{"formula": "beta-silicon nitride", "sg": "No. 176", "case": "Ge substitutional on Si, charge -2, Ge relaxed off the site, like an interstitial beside a vacancy", "xc": "HSE06 (partly with r²SCAN force constants) + T-matrix", "remark": "not checked against measurements; the defect's scattering is probably a little low; a weak resonance can come from the cell's size; this method makes the pure crystal's conductivity far too high", "resonant phonon-scattering frequency [THz]": 4.2}
{"formula": "zinc-blende GeSi", "sg": "F-43m", "case": "Hf on Si's site, ordered model, neutral", "xc": "r²SCAN + T-matrix", "remark": "not checked against measurements; the real, disordered material conducts heat much less well", "resonant phonon-scattering frequency [THz]": 1.7}
{"formula": "cubic indium phosphide", "sg": "No. 216", "case": "Fe substitutional on In, neutral, 5 unpaired electrons", "xc": "PBEsol (partly with r²SCAN force constants) + T-matrix", "remark": "not checked against measurements; leaves out scattering by the defect's spin or reorientation", "resonant phonon-scattering frequency [THz]": 2.8}
{"formula": "diamond (carbon)", "case": "substitutional Na dopant, charge +1, 2 unpaired electrons", "xc": "r²SCAN + T-matrix", "remark": "not checked against measurements; leaves out scattering by the defect's spin or reorientation; rough, as its spin state depends on the k-points", "resonant phonon-scattering frequency [THz]": 6.2}
{"formula": "zinc blende boron phosphide", "case": "Cr substitutional on B, charge +1, 2 unpaired electrons", "xc": "PBEsol (partly with r²SCAN force constants) + T-matrix", "remark": "not checked against measurements; leaves out scattering by the defect's spin or reorientation; from a small supercell, whose images affect the defect strongly", "resonant phonon-scattering frequency [THz]": 3.7}
{"formula": "wurtzite gallium nitride", "sg": "No. 186", "case": "S substitutional on N, charge +1", "xc": "r²SCAN + T-matrix", "remark": "not checked against measurements; the defect's scattering is probably a little low; a weak resonance can come from the cell's size", "resonant phonon-scattering frequency [THz]": 3.8}
{"formula": "c-silicon", "case": "interstitial Fe atom, charge +1, 3 unpaired electrons", "xc": "HSE06 (partly with r²SCAN force constants) + T-matrix", "remark": "not checked against measurements; leaves out scattering by the defect's spin or reorientation; rough, as its electronic state depends on the k-points", "resonant phonon-scattering frequency [THz]": 2.5}
{"formula": "wurtzite AlN", "sg": "P63mc", "case": "vacancy on Al's site, charge -3", "xc": "HSE06 (partly with r²SCAN force constants) + T-matrix", "remark": "not checked against measurements; the defect's scattering is probably a little low; a weak resonance can come from the cell's size; a lower structure may have been missed; this charge state may not be the stable one", "resonant phonon-scattering frequency [THz]": 3.6}
{"formula": "zinc blende boron arsenide", "case": "P substitutional on B, neutral", "xc": "r²SCAN + T-matrix", "remark": "not checked against measurements; rough, as its electronic state depends on the k-points", "resonant phonon-scattering frequency [THz]": 2.2}
{"formula": "α-Al2O3", "sg": "R-3c", "case": "As on Al's site, neutral", "xc": "HSE06 (partly with r²SCAN force constants) + T-matrix", "remark": "not checked against measurements", "resonant phonon-scattering frequency [THz]": 4.7}
{"formula": "diamond-cubic Ge", "sg": "Fd-3m", "case": "interstitial Li, charge +1", "xc": "r²SCAN + T-matrix", "remark": "not checked against measurements", "resonant phonon-scattering frequency [THz]": 3.7}
{"formula": "wurtzite InN", "sg": "P63mc", "case": "Mg on In's site, charge -1", "xc": "PBEsol (partly with r²SCAN force constants) + T-matrix", "remark": "not checked against measurements; the defect's scattering is probably a little low; a weak resonance can come from the cell's size; the host's gap nearly or wholly closes in this functional", "resonant phonon-scattering frequency [THz]": 4.8}
{"formula": "MgO", "sg": "Fm-3m", "case": "Au on Mg's site, charge -1", "xc": "HSE06 (partly with r²SCAN force constants) + T-matrix", "remark": "not checked against measurements; the defect's scattering is probably a little low; a weak resonance can come from the cell's size", "resonant phonon-scattering frequency [THz]": 1.8}
{"formula": "bixbyite indium oxide", "sg": "No. 206", "case": "interstitial Fe atom, charge +2, 4 unpaired electrons", "xc": "PBEsol (partly with r²SCAN force constants) + T-matrix", "remark": "not checked against measurements; the defect's scattering is probably a little low; a weak resonance can come from the cell's size; leaves out scattering by the defect's spin or reorientation; rough, as an atom is too loosely held to be harmonic", "resonant phonon-scattering frequency [THz]": 1.1}
{"formula": "3C-SiC", "sg": "F-43m", "case": "Te on C's site, charge +1, 1 unpaired electron", "xc": "PBEsol (partly with r²SCAN force constants) + T-matrix", "remark": "not checked against measurements; the defect's scattering is probably a little low; a weak resonance can come from the cell's size; leaves out scattering by the defect's spin or reorientation", "resonant phonon-scattering frequency [THz]": 3.7}
{"formula": "indium gallium zinc oxide (ZnInGaO4)", "sg": "No. 160", "case": "Ta substitutional on In, ordered model, charge +2", "xc": "r²SCAN + T-matrix", "remark": "not checked against measurements; the defect's scattering is probably a little low; a weak resonance can come from the cell's size; the real, disordered material conducts heat much less well", "resonant phonon-scattering frequency [THz]": 1.9}